DFT results

crystal & space group & case & method & remark & result \\
\hline
pyrite-type ruthenium oxide & - & (100) surface plane & DFT (r2SCAN) & - & surface energy 1.75 J/m² \\
B$_{25}$C$_6$N$_{25}$ & Pm, monoclinic & - & rev-vdW-DF2 & - & net magnetic moment μ 0.00 μB/atom \\
CaPd$_2$PtO$_6$ & Cmmm, orthorhombic & - & DFT (r2SCAN) & - & net magnetic moment μ 0.00 μB/atom \\
MoTc2Ge & P42/mmc & - & DFT (r2SCAN) & - & enthalpy of formation -0.02 eV per atom \\
ScBeSi & P6$_3$/mmc, hexagonal & spin-orbit: if heavy & DFT (r2SCAN) & - & lowest principal value of ρ$_e$-ph at 300 K from r2SCAN with any correction for spin-orbit interaction 12.96 μΩ·cm; resistivity anisotropy ρ$_{max}$/ρ$_{min}$ (r2SCAN, with any spin-orbit correction) 1.35; ρ$_{ph}$(77 K) from Ziman's formula (r2SCAN, with any SOC correction) 0.91 μΩ·cm; d ln ρ$_e$-ph/dT at T = 300 K (r2SCAN, SOC-corrected where applicable) 0.433 % per K; r2SCAN Drude scattering time τ of electrons at 300 K, including any SOC correction 15.3 fs; plasma frequency (r2SCAN, with any SOC correction) 4.75 eV \\
Mn$_2$B$_2$H & I4$_1$/amd, tetragonal & - & DFT (r2SCAN) & the magnetic order is undecided & net magnetic moment μ 0.00 μB/atom \\
AuAlTe$_2$ & Ibam, orthorhombic & temperature: 600, bands: hse06, carriers: electrons, doping: 19 & AMSET without the carriers' screening of phonons (r2SCAN's bands fitted to HSE06's, with spin-orbit coupling) & - & AMSET electron drift mobility at T = 600 K 238 cm2/V·s; electron mobility μ$_e$ at 600 K along the second-highest-mobility axis (AMSET) 255 cm2/V·s; Fröhlich scattering fraction for electrons in the impurity-free crystal at 600 K 98 %; 1/τ$_{POP}$ (electrons, pure crystal, 600 K) 28.0 per ps; μ$_n$ from AMSET at 600 K and 10¹⁹ electrons/cm³ 140 cm2/V·s; electrical conductivity at an electron concentration of 10¹⁹ cm⁻³ and 600 K (AMSET) 224 S/cm \\
technetium & P6$_3$/mmc, hexagonal & - & DFT (r2SCAN) & - & enthalpy of formation 0.00 eV per atom \\
Sr$_2$Sn & Pnma, orthorhombic & (001) surface plane & r2SCAN+rVV10 & - & ionization energy 2.62 eV \\
K$_2$Zn$_3$Sn$_2$Sb$_6$ & I-43m, cubic & - & DFT (r2SCAN) & - & enthalpy of formation -0.25 eV per atom \\
BiInTe & Pnma, orthorhombic & - & hybrid DFT (HSE06) & - & calculated band gap 0.80 eV \\
ZrTaAsS & P3m1, trigonal & - & r2SCAN+rVV10 & - & bulk modulus B$_0$ 165 GPa \\
Ba4Bi2Cd2O10(O2) & Cm & (20-1) surface & DFT (r2SCAN) & may be polar & surface energy 0.86 J/m² \\
InGaSe$_3$ & R3m, rhombohedral & bands: hse06, direction: fastest, kelvin: 300, field: 100, length: 50 & ensemble Monte Carlo (on r2SCAN's valleys corrected by HSE06) & - & average electron velocity over the first 50 nm at 100 kV/cm 3.26 10⁷ cm/s; MC-simulated electron mobility μ$_n$ along the applied field 920 cm2/V·s \\
Al$_4$Ge$_3$O$_{12}$ & C2/m, monoclinic & - & hybrid DFT (HSE06) & - & calculated band gap 4.89 eV \\
TiWO$_4$ & C2/m, monoclinic & (11-1) surface plane & r2SCAN+rVV10 & - & work function 4.16 eV \\